Calculations on perovskite BaTiO₃ with 2 Y substituting for Ba and 1 Ba vacancy per 8 formula units (minimum-energy configuration among those sampled, fully optimized, P4mm symmetry, a ≤ b ≤ c in pseudocubic notation) with LDA (remark: not checked against measurements; functionals give different forms of the perovskite cell; the cell is polar, so this may be a frozen ferroelectric's response; includes local shifts around the defects) yield an ionic polarisation (point-charge model, formal valences) of 46.8 μC/cm2.

Calculations on bond scission in Mo(HBr)(NH₂)Br₃* to give Mo(NH₂)Br₃* and HBr* on a β-Mo₂N(001) slab terminated by Mo and N atoms with rev-vdW-DF2 (remark: this method missed its lab check) yield a barrier height from the adsorbed reactant to the transition state of 0.23 eV.

Calculations on the reaction Al-O + H2O → Al-OH + H-O of one molecule with one Al-O bond in non-crystalline Al₃O₃N (one typical site, r(Al–O) = 1.79 Å, CN of attacked Al = 2 O + 2 N, CN of leaving O = 3 Al, θ(Al–O–Al) = 89°, 131° from the reacting bond) with transition-state theory on r²SCAN+rVV10 (remark: not checked against measurements; a learned potential made the glass; other bonds change too; the search is unsure in glasses with a metal; includes the molecule's move from another atom, where it may react more easily; rough, as the saddle's unstable mode wasn't resolved; the attacked bond doesn't fully break; no tunnelling or back reaction) yield a log10 of the rate constant in s⁻¹ from the pre-reaction complex at 400 °C of 8.4 and a log10 of the rate constant in s⁻¹ from the pre-reaction complex at 900 °C of 10.3.

With r2SCAN, we obtain for a free-standing [010] NW (diameter 1.65 nm) of NiSi [Pnma, No. 62] (60 atoms per unit cell, composition Ni₃₀Si₃₀) (remark: partly reconstructed from the ideal cut) a density of states at the Fermi level of 0.376 states/(eV atom).

With r²SCAN+rVV10, we obtain for tricarbonyl(trimethylenemethane)ruthenium adsorbed on a full inhibitor layer of (dimethylamino)trimethylsilane (bound by SiMe3(NMe2) → SiC5H14N* + ½ H2; 2.0 per nm²) on bare Mo(110) (1.54 nm² cell) (remark: not checked against measurements; it binds more strongly between the inhibitors; its electronic state is in doubt) an adsorption energy for molecular (undissociated) adsorption, negative if favorable of -0.34 eV.

Calculations on an S atom (bonded to 1 O at 1.53 Å and 3 Mo at 2.37 to 2.39 Å; 1.5 Å from the defect's centre; 1.3 Å into the monolayer MoS2 from the interface) at an O dangling bond (backed by one Al) (charge +1; 0.2 Å into the amorphous Al2O3 from the interface) in a stack of a-Al₂O₃/1L-MoS₂ heterostructure with HSE06 ΔSCF on HSE06+D3(BJ) geometries (remark: atoms' shifts narrowly missed their lab check; one small model of the interface; atoms move off their sites) yield a core-level S 2p binding-energy shift (relative to the mean line inside the monolayer MoS2 without the defect) of 3.07 eV.

With scalar-relativistic MP2, we obtain for an isolated system of one neutral neon atom and one neutral lanthanum atom (head-on impact, CM-frame energies, lowest electronic state obtained) (remark: not checked against measurements; less sure, as one determinant describes the pair poorly) a closest-approach distance at 30 eV of 1.281 Å.

With RPBE on rescaled rev-vdW-DF2 geometries, we obtain for the γ-TiAl(110) slab with one Mo-for-Al substitution 5.5 Å from its Al-terminated surface (indexed on the four-atom unit cell) (remark: the same calculation in rev-vdW-DF2 missed its lab check on pure metals) a substitutional energy of Mo at the Al site (μ_Mo and μ_Al from the pure solids) of 0.67 eV.

With PBEsol ΔSCF on r²SCAN+rVV10 geometries, we obtain for a surface Hf atom (bonded to 5 O, and to O of the adsorbate; 0.7 Å below the adsorbate-free surface's top heavy atom) beside reacted MoO2Cl2 (split into ClMoO2 (on Hf and O) and Cl (on Hf)) on bare monoclinic HfO2(001) (coverage 0.95 per nm²) (remark: its lab check passed, but had no case like this; the surface is metastable, as it has a lower form; other products may be lower; less sure for a transition metal in a compound) a Hf 4f7/2 core-level shift with respect to the substrate line of -0.09 eV.

With scalar-relativistic r²SCAN, we obtain for an isolated system of one neutral yttrium atom and one neutral platinum atom (lowest-energy state found, classical scattering from the repulsive branch, as a function of c.m. collision energy) (remark: not checked against measurements) a momentum-transfer cross section at 100 eV of 4.93 Å², a momentum-transfer cross section at 300 eV of 3.31 Å², a momentum-transfer cross section at 1000 eV of 1.95 Å² and a momentum-transfer cross section at 3000 eV of 1.08 Å².

Calculations on an ordered monolayer of the aminosilane C8H21NSi (O-H* + R-SiMe2(NMe2) → O-SiMe2R* + HNMe2, R = butyl) on (0001) plane of low quartz (α-SiO₂) with a silanol number of 9.7 OH/nm² (all geminal) (3.25 molecules/nm², 2 per cell) with BEEF-vdW on rev-vdW-DF2 geometries (remark: not checked against measurements) yield an average reaction energy per adsorbate (uncoated surface and gas as reference, negative = favourable) of -0.24 eV.

Calculations on Al₀.₇₅Sc₀.₂₅N in the flat-layer P6_3/mmc-type hexagonal structure (planarity imposed), 16.7% of cation sites occupied by Y (Al₂₈Sc₁₂Y₈N₄₈ SQS supercell, one configuration, coherent with wurtzite (0001) at 0% biaxial strain) with HSE06 on r²SCAN+rVV10 geometries (remark: not checked against measurements) yield a VBM relative to the wurtzite film's VBM (anion-aligned) of 1.14 eV and a conduction-band edge referenced to that of the wurtzite film, with anion-site alignment of -0.66 eV.

With RPBE ΔSCF on r²SCAN+rVV10 geometries, we obtain for a C atom (bonded to H, 2 C and Ni; one of 2 alike) of intact adsorbed NiCp2 on bare RuAl (110) substrate (1.00 nm⁻² coverage) (remark: its lab check passed, but had no case like this; partly dissociated, with a bond stretched by over 18%) an E_B(C 1s) (E_F = 0, calibrated to one experimental line) of 283.94 eV.

With r2SCAN, we obtain for the inversion boundary (IDB* model) with (11-20) boundary plane in BN [P6₃mc, No. 186] a dilatation normal to the fault plane of 0.026 Å.

With r²SCAN+rVV10, we obtain for rutile TiO₂ with 1 Ti replaced by Ge in a supercell of 8 formula units (fully strained epitaxial (110) film on MoO₂, monoclinic Cm phase, ideal rutile axes, a ≤ b) (remark: this method missed its lab check; for one orientation of the dopants; r2SCAN+rVV10 missed a lab check of how strain shifts anatase's soft mode; undoped rutile TiO2 comes out much too soft) a soft TO mode frequency for E ∥ a of 132 1/cm, a b-axis soft-mode frequency of 132 1/cm, a soft-mode wavenumber along c of 149 1/cm, a soft-mode fraction of the ionic dielectric constant along a of 0.13, a soft-mode dielectric strength normalised to the sum over all polar phonons (E ∥ b) of 0.13 and a soft-mode share of the c-axis lattice permittivity of 0.24.

Calculations on an O atom (bonded to 2 In and 2 Zn; 2.67 Å from the defect) at an O vacancy holding two H (charge 0; as two H on metals; the missing O was bonded to 4 In; nearest metals In at 2.1 Å, In at 2.3 Å, In at 2.3 Å, In at 2.5 Å and Zn at 3.5 Å) in amorphous InGaZnO₄ with a low mass density of 5.53 g cm⁻³ with HSE06 on r²SCAN geometries (remark: such values missed their lab check; a learned potential made the glass; the structure isn't a minimum in HSE06) yield a C_Q (e²qQ/h) of ¹⁷O of 1.68 MHz.

With r²SCAN + spin-orbit coupling + Boltzmann transport with a constant mean free path, we obtain for Zr₃Ga₅ [Cmcm, No. 63] (relaxed using the r2SCAN functional, b the shortest axis and c the longest) (remark: the same calculation in r2SCAN missed its lab check) an apparent carrier concentration from the magnitude of the mean Hall coefficient at 295 K of 0.992 ×10²² cm⁻³ and a Hall mobility per nm of mean free path at 295 K of 2.71 cm²/(V s).

With PBEsol, we obtain for rock salt Ga0.75Sc0.25N with Y on 16.7% of the cation sites (stress-free, one quasi-random Ga28Sc12Y8N48 cell) (remark: not checked against measurements) a lattice constant a of 4.432 Å.

With PBEsol, we obtain for polar orthorhombic (Pca21) HfO2 with La on 6.25% of the cation sites, Ce on 3.12% of the cation sites and compensating vacancies on 1.56% of the O sites (stress-free, one quasi-random Hf29La2CeO63 cell, uniform polarization reversal with the polar and spacer layers swapping roles) (remark: not checked against measurements; another path to the same state is lower) a ΔE_sw (switching barrier) of 78.5 meV per formula unit.

With RPBE, we obtain for a near-interface Ga dangling bond with three N back-bonds at Si₃N₄ on both polar faces of GaN (0.6 Å into the GaN from interface 1, the Ga face, (0001), of GaN against Si3N4, total charge 0, reaction: Ga-H + HF → Ga-F + H2) (remark: one path at one site in one model; not checked against measurements) a reaction energy of -0.84 eV.

With rev-vdW-DF2//r²SCAN+rVV10, we obtain for the reaction Ru(tmm)(CO)3 → Ru(tmm)(CO)2* + CO* (Ru(tmm)(CO)3 = tricarbonyl(trimethylenemethane)ruthenium) at a full inhibitor layer of N,N-dimethylaniline (bound by PhNMe2 → C8H10N* + ½ H2; 1.9 per nm²) on bare Ru(0001) surface (1.57 nm² supercell) (remark: not checked against measurements; the inhibitors move aside, over an unknown barrier) a final-state energy with products adsorbed, relative to reactants at infinite separation of -0.80 eV.

Calculations on the nitrogen-on-oxygen substitutional defect in amorphous indium-gallium-zinc oxide (In:Ga:Zn molar ratio of 5:1:6) (O site coordinated by two In (2.03, 2.09 Å) and two Zn (2.05, 2.44 Å) in the pristine host) with HSE06 (relaxed in HSE06) (remark: a learned potential made the glass; not checked against measurements, and a related check on crystals missed; one site in one model) yield a correlation energy U including structural relaxation of -0.36 eV.

With r²SCAN+rVV10//rev-vdW-DF2, we obtain for C2 dissociation (C2* → 2 C*) over Ir(211) (remark: the same calculation in rev-vdW-DF2 missed its lab check) a barrier height from the adsorbed reactant to the transition state of 1.49 eV.

Calculations on the reaction Si3H8(g) → Si2H5* + SiH3* (dissociative adsorption) at two bonded surface atoms (bare Si and bare Si) on H-terminated Si(110) except at the reaction site (1.25 nm² surface cell) with transition-state theory on HSE06-D3(BJ)//r²SCAN+rVV10 with a CCSD(T) cluster correction (remark: r2SCAN+rVV10 missed its lab check on barriers; a lower path may exist) yield a common logarithm of the barrier-crossing frequency per free site, in s⁻¹, from the gas at 1 Torr and 400 °C of 0.4, a common logarithm of the barrier-crossing frequency per free site, in s⁻¹, from the gas at 1 Torr and 600 °C of 0.4, a common logarithm of the barrier-crossing frequency per free site, in s⁻¹, from the gas at 1 Torr and 800 °C of 0.4, a common logarithm of the barrier-crossing frequency per free site, in s⁻¹, from the gas at 1 Torr and 1000 °C of 0.5, a log10 of the surface reaction rate constant in s⁻¹, starting from the adsorbed state, at 400 °C of 8.3 and a log10 of the surface reaction rate constant in s⁻¹, starting from the adsorbed state, at 600 °C of 9.2.

Calculations on one CO2 molecule in hydrogenated amorphous silicon carbonitride (SiCN:H) with 39% H (modelled as Si36N22C28H54) (at one cell's bottleneck, in a ring of 13 Si, 10 C and 3 N atoms, centred 1.98 Å from the nearest atom of the undisturbed glass, closest contact O to H 2.27 Å) with r²SCAN+rVV10 (remark: not checked against measurements; the glass is a bond-switching model; for the intact gas, which may also react with the glass) yield an activation energy for permeation, from the gas phase to the top of the easiest path through the glass of 0.18 eV, an activation energy for diffusion, from the most stable site to the top of the easiest path through the glass of 0.66 eV and a zero-point contribution to the permeation barrier of 0.03 eV.

With HSE06 on r²SCAN+rVV10 geometries, we obtain for wurtzite AlN doped with 16.7% Sc on the cation sites ((0001) film, biaxial strain ε = +2%, one Al₄₀Sc₈N₄₈ quasirandom cell, lowest-lying unconstrained +P to −P path found, 48 f.u.) a calculated band-gap energy (at the transition state) of 4.3 eV.

Calculations on B on Si's site next to Hf on Si's site in beta-Si3N4 [P63/m] (charge -1, C1 but nearly Cs symmetry, local vibrational mode: the 2nd highest of 3, in a phonon gap) with r2SCAN (remark: its lab check passed, but had no case like this) yield an isotopic shift Δν in the harmonic approximation (¹⁰B relative to ¹¹B at the B atom of the defect) of 8.2 1/cm.

Calculations on a Ga atom (bonded to Cl, and to O of the surface) of intact adsorbed GaCl on α-Al₂O₃ (0001) (hydroxylated, bridging OH: 15.3 nm⁻²) (0.73 nm⁻² coverage) with r²SCAN ΔSCF on r²SCAN+rVV10 geometries (remark: not checked against measurements; partly dissociated, with a bond stretched by over 18%) yield a Ga 2p3/2 core-level shift with respect to Cl-bound Ga in gaseous GaCl of -3.74 eV, an initial-state component of the Ga 2p3/2 binding energy shift with respect to Ga bound to Cl in gaseous GaCl of -2.37 eV and a final-state contribution to the Ga 2p3/2 core-level shift relative to Ga bonded to Cl in gas-phase GaCl of -1.37 eV.

With DD-PBE0 on HSE06 geometries, we obtain for interstitial Si in zinc-blende SiGe [F-43m] (an ordered alloy, charge +1, spin 1/2, about C1 symmetry, nucleus: Si with 4 Ge at 2.39 to 2.41 Å, 3.29 Å from the atom with the most spin) (remark: this charge is never the stable one; sensitive to the k-mesh; the isotropic part lacks core polarization) a ²⁹Si Fermi contact term of -18.9 MHz and an anisotropic ²⁹Si hyperfine constant b (A∥ = a + 2b) of 0.23 MHz.

Calculations on the gas-phase dissociative ionization e⁻ + HNEt2 → CH3CHNHCH2CH3 + H⁺ + 2 e⁻ (parent molecule: diethylamine) with PBE0-D3(BJ)//ωB97X-D3(BJ) yield a thermochemical threshold at 0 K of 17.32 eV.

With ωB97M-V//ωB97X-D3(BJ), we obtain for gas-phase YCl₃(PH₃) fragmenting into YCl₂(PH₃) and atomic chlorine (remark: not checked against measurements) a dissociation energy at 0 K of 5.76 eV.

With HSE06 on r²SCAN geometries, we obtain for an O atom (bonded to 2 In and 1 Ga; 3.76 Å from the defect) at an O vacancy (charge 0; the missing O was bonded to 1 In and 2 Ga; nearest metals Ga at 1.4 Å, In at 1.9 Å, Ga at 2.0 Å, In at 3.5 Å and In at 3.6 Å) in non-crystalline In–Ga–Zn oxide with [In]:[Ga]:[Zn] = 4:1:1 (remark: such values missed their lab check; a learned potential made the glass) a C_Q (e²qQ/h) of ¹⁷O of 5.16 MHz.